Calculated properties

## gaseous Si(NHMe)(NMe2)3
PBE0-D3(BJ) results
electric dipole moment: 0.45 D
HOMO energy, E_HOMO: -5.87 eV
calculated frontier orbital energy gap: 5.62 eV
zero-point energy (ZPE): 798.2 kJ/mol
standard entropy S° at 298 K: 554 J/(mol K)
harmonic wavenumber of the strongest infrared band: 2968 1/cm

## SrRu2As2 [I4/mmm, #139], cell and coordinates from the r²SCAN meta-GGA
PBEsol + Boltzmann transport with a constant relaxation time results
remark: the same calculation in r2SCAN missed its lab check on Hall coefficients for a constant mean free path; the mean Hall coefficient's sign depends on the scattering that is assumed
low-field ordinary Hall constant at 295 K for a field applied along the a direction (positive if hole-like): 4.59 ×10⁻¹⁰ m³/C
ordinary weak-field Hall coefficient at 295 K with the field along the c axis (negative for electron-like carriers): -10.3 ×10⁻¹⁰ m³/C
295 K ordinary Hall coeff. (low field, avg. over directions, − for electrons, + for holes): -0.375 ×10⁻¹⁰ m³/C

## twin boundary on the (22-41) plane of WC-structure WC
RPBE results
remark: not checked against measurements
grain boundary formation energy: 3.840 J m⁻²

## single Mn atom on free-standing ML 1T-ZrS2 with a top-bottom S vacancy pair at the shortest possible separation, at its final position after adsorption
r²SCAN+rVV10 results
remark: the spin state depends on the k-mesh
Hirshfeld magnetic moment of Mn: 4.07 Bohr magnetons
spin moment of the whole cell (N↑ − N↓): 3 Bohr magnetons

## the gas-phase dissociative ionization e⁻ + ScCl3(NCMe) → ScCl2(NCMe) + Cl⁺ + 2 e⁻, NCMe: acetonitrile
r²SCAN-D4//ωB97X-D3(BJ) results
remark: not checked against measurements
0 K thermochemical limit for the reaction: 17.86 eV

## Sc/F co-substituted polar orthorhombic ZrO2, Sc at 12.5% of the cation sublattice and F at 6.25% of the anion sublattice, cell and ions relaxed to zero stress, single Zr28Sc4O60F4 SQS cell, single-domain state, 1 along the long axis, 3 along P measured from the fluorite phase
DFT-PBEsol results
remark: not checked against measurements
33 component of the piezoelectric strain tensor d: -1.8 pm/V
31 component of the piezoelectric strain tensor d: -2.3 pm/V
32 component of the piezoelectric strain tensor d: -3.0 pm/V
15 component of the piezoelectric strain tensor d: -3.6 pm/V
24 component of the piezoelectric strain tensor d: 8.1 pm/V
effective d33,f of a film clamped by its substrate, along c: -3.50 pm/V

## the reaction Ru(cymene)* → Ru* + cymene* on Ru(0001), cymene: p-cymene
rev-vdW-DF2 results
remark: the saddle has no imaginary mode on a rigid slab
length of the breaking Ru-C bond in the transition state: 2.41 Å
net atomic Bader charges summed over the adsorbate in the transition state: -0.40 e
ZPE(TS) − ZPE(reactant state): -0.16 eV

## P42/nmc tetragonal ZrO2, Sm on 12.5% of cation sites, compensating O vacancies on 3.12% of O sites, 0 GPa, Zr28Sm4O62 quasirandom supercell, single configuration
DFT-HSE06 results
remark: not checked against measurements; the tetragonal cell is distorted, and is tetragonal only on average; 4f levels left out
calculated energy gap (counting any defect levels): 5.55 eV

## Sc2Pt3Si2 [Pbam, #55], geometry optimized at the r²SCAN level, axis convention c < a < b
DFT-HSE06 results
Fermi velocity averaged over the Fermi surface: 4.07 ×10⁵ m/s

## the aqueous cleavage of the Ge-Ge bond of GeF3-GeH3 (a cluster model of germanium) by F⁻, 3 further explicit waters, etchant at 1 mol/L, associative path
PBE0-D3(BJ)/SMD//B3LYP-D4 results
remark: this method missed its lab check; ωB97M-V's barriers for Ge and SiGe are far above those from measured etch rates
Gibbs free energy of activation ΔG‡ at 25 °C for the greatest climb from the reactants or any previously reached minimum: 138.3 kJ/mol
log10 of the pseudo-first-order Eyring rate constant per bond in s⁻¹ at 25 °C and 1 mol/L etchant: -11.4

## InGaZnO4 in a low-density amorphous state at 5.24 g/cm³, O atom (neighbours Zn at 1.96 Å (which has 4 O), Zn at 2.08 Å (4 O), Zn at 2.11 Å (4 O), In at 2.14 Å (5 O)), pristine, quenched model 4, 1 eV broadening, energies calibrated against the measured ZnO peak
r²SCAN with a full core hole results
remark: not checked against measurements; a learned potential made the glass
O K-edge absorption cross section at the 1st of 2 peaks: 1.11 Mb
σ_peak (O K-edge, 2nd of 2 peaks): 0.39 Mb

## β-gallia [C2/m, #12], Al substitutional on Ga, tetrahedrally coordinated Ga site, neutral charge state, defect density 1×10^20 cm^-3, orientational average
PBEsol (partly with r²SCAN force constants) + T-matrix and Boltzmann transport results
remark: the same calculation in r2SCAN missed its lab check; probably a little high, from the phonon mesh
loss of lattice thermal conductivity (LTC) at room temperature: 4.2 %
additional thermal resistivity at room temperature: 2.6 m K/kW

## isolated neutral Tc–La atom pair, lowest electronic state found, unrestricted calculation
scalar-relativistic Hartree-Fock results
remark: unlike r2SCAN's
2M_S at R = 0.7 Å: 2
2M_S at R = 0.9 Å: 2
2M_S at R = 1.8 Å: 2

## isolated neutral Mo–Cd atom pair, lowest-energy electronic solution found, head-on encounter, energy as E_CM
scalar-relativistic PBE0 results
remark: not checked against measurements
turning-point distance for a collision energy of 1000 eV: 0.696 Å
turning-point distance for a collision energy of 3000 eV: 0.4946 Å

## electron-induced heterolytic cleavage LaCl2(SH) → LaCl(SH)⁺ + Cl⁻ in the gas phase
PBE0-D3(BJ)//ωB97X-D3(BJ) results
remark: not checked against measurements
0 K thermochemical limit for the reaction: 7.49 eV

## moly disilicide [I4/mmm, #139], V_Si migration, self-diffusion, chemical potentials bounded by the elemental phases or spontaneous vacancy formation, competing compounds not considered
optB86b-vdW on r²SCAN geometries results
remark: the same calculation in r2SCAN missed its lab check; may not be converged with the cell's size; diffusion in real samples may be far faster
Mo-rich activation energy for diffusion via equilibrium vacancies: 2.10 eV
Si-rich activation energy for diffusion via equilibrium vacancies: 2.79 eV

## isolated neutral Cr–Ir atom pair, lowest-energy electronic solution found, head-on encounter, energy as E_CM
scalar-relativistic CCSD(T) results
remark: not checked against measurements
turning-point distance for a collision energy of 300 eV: 0.850 Å
turning-point distance for a collision energy of 1000 eV: 0.640 Å
turning-point distance for a collision energy of 3000 eV: 0.4608 Å

## an adatom of S on free-standing monolayer 2H-MoTe2
r²SCAN+rVV10 results
remark: not checked against measurements
binding energy of the free neutral atom to the sheet (positive if bound): 2.12 eV

## one Al atom on free-standing pristine monolayer 1H-WSe2, at 4% biaxial tension
RPBE on r²SCAN+rVV10 geometries results
remark: not checked against measurements
energy barrier for passing through the monolayer from the landing site: 1.67 eV
activation energy for penetration of the sheet from its lowest-energy site: 1.34 eV

## fluorinated w-ZnO(10-10) (11.9 F/nm²), ligand transfer F* + Sn(acac)2 → acac* + SnF(acac), which hands acac to a top Zn atom (originally bonded to 4 F and 1 O), 1.34 nm^2 surface supercell
r²SCAN+rVV10 results
remark: the product has a lower form; the surface is metastable, as it has a lower form
ΔZPE of reaction (separated reactants → separated products): 0.01 eV

## Ga-substituted m-phase ZrO2 (P21/c) with a Ga cation fraction of 6.25% and a compensating O-vacancy fraction of 1.56%, lattice-matched to the polar phase's (111) plane under +2% biaxial strain, own minimum-energy orientation, cation disorder from a single Zr30Ga2O63 SQS
r²SCAN+rVV10 results
crystallographic density: 5.973 g cm⁻³
effective polar phonon frequency: 246 1/cm

## amorphous In-Ga-Zn oxide (In:Ga:Zn = 1:1:4), O atom (neighbours Zn at 1.90 Å (which has 4 O), Zn at 2.05 Å (5 O), In at 2.11 Å (5 O); 2.38 Å from the defect) at interstitial H (charge 0; as H on metal; nearest metals Zn at 1.8 Å, Zn at 1.8 Å, Ga at 3.1 Å, In at 3.1 Å and Zn at 3.2 Å)
DFT-r2SCAN results
remark: a learned potential made the glass; the structure isn't a minimum in HSE06; this form is never the stable one in HSE06
oxygen-17 isotropic hyperfine coupling (HFC): -40.0 MHz
¹⁷O HFC tensor principal value of least magnitude: -10.0 MHz
principal value of A(¹⁷O) with the second-largest magnitude: -10.0 MHz
oxygen-17 principal hyperfine parameter A of largest magnitude: -99.0 MHz

## molybdenum [Im-3m, #229], [001]-oriented step edge on the (110) face, no reconstruction, monolayer-high, from the (310) vicinal surface with 4.4 Å wide terraces
DFT-PBEsol results
remark: the same calculation in r2SCAN+rVV10 missed its lab check
formation energy per step-edge period: 648 meV
step line energy: 207.3 meV/Å

## electron-induced heterolytic cleavage As(O)H2 → As(O)H⁺ + H⁻ with isomerization of the cation in the gas phase
CCSD(T)//ωB97X-D3(BJ) results
remark: not checked against measurements
0 K thermochemical limit for the reaction: 9.09 eV